DFT results

## chalcopyrite CuInSe2 (space group I-42d)
PET-OMat-S (machine-learned potential) results
formation energy: -0.4 eV/atom
experimental value: formation enthalpy -200 kJ/mol, or -0.52 eV/atom

## Ir2 Sn1 (space group Pnma)
DFT (LDA) results
remark: doubtful: it includes the strain energy of another functional's geometry
formation energy: 0.0 eV/atom